Calculated properties

* PdAu4Zn5 in P4/mmm, No. 123: r2SCAN meta-GGA palladium 4d occupation number per atom 9.6, occupied Pd 4d band centre relative to EF -3.24 eV, gold 5d occupation number per atom 9.8, occupied Au 5d band centre relative to EF -5.13 eV, zinc 3d occupation number per atom 10, occupied Zn 3d band centre relative to EF -7.81 eV